Formula & Symmetry & Case & Method & Remark & Total spin moment per cell [μB] & Highest spin moment of any atom [μB] \\
\hline
BaSiP$_2$O$_8$ & C2/m & Mo substituting for Si (Mo$_{\mathrm{Si}}$), sublattice concentration 1/4 & r2SCAN+rVV10 & - & 2 & 1.018 \\
Zr3TiSe8 & R-3m & V substituting for Zr, 1 in 6 & optPBE-vdW & doubtful: the moment doesn't fit the electron count, so bands are partly filled on this k-mesh & 1.201 & 1.292 \\
MgIn2O4 & Imma & Cd substituting for In (6-fold site), 1 in 8 & GGA-PBEsol & - & 1 & 0.165 \\
KTcCl$_3$ & Cc & S substituting for Cl (S$_{\mathrm{Cl}}$) (site 1 of 6), sublattice concentration 1/24 & GGA-PBEsol & - & 1 & 0.361 \\